According to golden rule on k·p from HSE with spin-orbit coupling, exact exchange interpolated by composition, InSb under +0.4% strain has a radiative recombination coefficient B of 0.320 10⁻¹⁰ cm³/s.